We ran r²SCAN+DMFT at 600 K with no U on the anions, paramagnetic, from the conductivity under 0.5 eV on Cu3NiO6 (space group Cmmm, orthorhombic) and found that its plasma energy of the conductivity under 0.5 eV by DMFT is 3.84 eV. When NaCoAs (space group P4/nmm, tetragonal) (double counting: fixed, bands: r2scan, kelvin: 600, wavelength: 5000) is calculated with r²SCAN+DMFT at 600 K with no U on the anions and a fixed double counting, paramagnetic, from the conductivity under 0.5 eV, the plasma energy of the conductivity under 0.5 eV by DMFT is 3.45 eV. We ran r²SCAN+DMFT at 600 K with J = 1.1 eV, no U on the anions and a fixed double counting, paramagnetic, from the conductivity under 0.5 eV on Zn3Mn4GeN8 (space group R3m, rhombohedral) (j: 1.1, double counting: fixed, bands: r2scan, kelvin: 600, wavelength: 5000) and found that its plasma energy of the conductivity under 0.5 eV by DMFT is 2.23 eV. We ran r²SCAN+DMFT at 600 K with no U on the anions and a fixed double counting, paramagnetic, from the conductivity under 0.5 eV on Fe3AlTe2 (space group P6_3/mmc, hexagonal) (double counting: fixed, bands: r2scan, kelvin: 600, wavelength: 5000) and found that its plasma energy of the conductivity under 0.5 eV by DMFT is 2.76 eV. When Sc3Ti4N8 (space group R-3m, rhombohedral) (double counting: following, bands: r2scan, kelvin: 600, wavelength: 5000) is calculated with r²SCAN+DMFT at 600 K with no U on the anions, paramagnetic, from the conductivity under 0.5 eV, the plasma energy of the conductivity under 0.5 eV by DMFT is 3.48 eV. When TiNbO4 (space group I4_1md, tetragonal) (double counting: fixed, bands: r2scan, kelvin: 600, wavelength: 5000) is calculated with r²SCAN+DMFT at 600 K with no U on the anions and a fixed double counting, paramagnetic, from the conductivity under 0.5 eV, the plasma energy of the conductivity under 0.5 eV by DMFT is 3.18 eV. When epsilon-titanium monoxide (double counting: following, kelvin: 600, wavelength: 365) is calculated with r²SCAN+DMFT at 600 K with no U on the anions, paramagnetic, from the conductivity under 0.5 eV, the plasma energy of the conductivity under 0.5 eV by DMFT is 1.76 eV. We ran r²SCAN+DMFT at 600 K with no U on the anions, paramagnetic, from the conductivity under 0.5 eV on LiNi12O13 (space group R-3, rhombohedral) (double counting: following, bands: r2scan, kelvin: 600, wavelength: 5000) and found that its plasma energy of the conductivity under 0.5 eV by DMFT is 1.61 eV. When YRuWO6 (space group Pna21) (double counting: following, bands: r2scan, kelvin: 600, wavelength: 633) is calculated with r²SCAN+DMFT at 600 K with no U on the anions, paramagnetic, from the conductivity under 0.5 eV (remark: as a metal, which may be false), the plasma energy of the conductivity under 0.5 eV by DMFT is 0.80 eV. When Sc5Ti3N8 (space group R-3m, rhombohedral) is calculated with r²SCAN+DMFT at 600 K with no U on the anions, paramagnetic, from the conductivity under 0.5 eV, the plasma energy of the conductivity under 0.5 eV by DMFT is 5.11 eV. When Y2GaRuO6 (space group P2_1/c, monoclinic) (double counting: following, bands: r2scan, kelvin: 600, wavelength: 633) is calculated with r²SCAN+DMFT at 600 K with no U on the anions, paramagnetic, from the conductivity under 0.5 eV (remark: as a metal, which may be false), the plasma energy of the conductivity under 0.5 eV by DMFT is 0.37 eV. When VWO4 (space group Cmmm, orthorhombic) (double counting: following, bands: r2scan, kelvin: 600, wavelength: 633) is calculated with r²SCAN+DMFT at 600 K with no U on the anions, paramagnetic, from the conductivity under 0.5 eV (remark: as a metal, which may be false), the plasma energy of the conductivity under 0.5 eV by DMFT is 0.84 eV. We ran r²SCAN+DMFT at 600 K with a fixed double counting, paramagnetic, from the conductivity under 0.5 eV on YFe3 (space group R-3m, rhombohedral) (double counting: fixed, bands: r2scan, kelvin: 600, wavelength: 5000) and found that its plasma energy of the conductivity under 0.5 eV by DMFT is 4.33 eV. We ran r²SCAN+DMFT at 600 K with no U on the anions, paramagnetic, from the conductivity under 0.5 eV on YTiRuO6 (space group Pna21) (double counting: following, bands: r2scan, kelvin: 600, wavelength: 633) (remark: as a metal, which may be false) and found that its plasma energy of the conductivity under 0.5 eV by DMFT is 1.09 eV. When Ni2In3SnO8 (space group C2/m, monoclinic) (double counting: following, bands: r2scan, kelvin: 600, wavelength: 5000) is calculated with r²SCAN+DMFT at 600 K with no U on the anions, paramagnetic, from the conductivity under 0.5 eV, the plasma energy of the conductivity under 0.5 eV by DMFT is 2.67 eV. When CsNiO2 (space group I-42d) (double counting: following, bands: r2scan, kelvin: 600, wavelength: 633) is calculated with r²SCAN+DMFT at 600 K with no U on the anions, paramagnetic, from the conductivity under 0.5 eV (remark: as a metal, which may be false), the plasma energy of the conductivity under 0.5 eV by DMFT is 2.49 eV. We ran r²SCAN+DMFT at 600 K with no U on the anions, paramagnetic, from the conductivity under 0.5 eV on MnV2N3 (space group Cmcm) (double counting: following, bands: r2scan, kelvin: 600, wavelength: 5000) and found that its plasma energy of the conductivity under 0.5 eV by DMFT is 2.29 eV. We ran r²SCAN+DMFT at 600 K with no U on the anions, paramagnetic, from the conductivity under 0.5 eV on Sr5Ru2O9 (space group I4/mmm, tetragonal) (double counting: following, bands: r2scan, kelvin: 600, wavelength: 633) and found that its plasma energy of the conductivity under 0.5 eV by DMFT is 2.68 eV. We ran r²SCAN+DMFT at 600 K with no U on the anions and a fixed double counting, paramagnetic, from the conductivity under 0.5 eV on MgHf3Co4Sb4 (space group P-43m, cubic) (double counting: fixed, bands: r2scan, kelvin: 600, wavelength: 5000) and found that its plasma energy of the conductivity under 0.5 eV by DMFT is 2.72 eV. When HfMn2Co3Sb3 (space group Imm2) (double counting: fixed, bands: r2scan, kelvin: 600, wavelength: 5000) is calculated with r²SCAN+DMFT at 600 K with no U on the anions and a fixed double counting, paramagnetic, from the conductivity under 0.5 eV, the plasma energy of the conductivity under 0.5 eV by DMFT is 2.50 eV.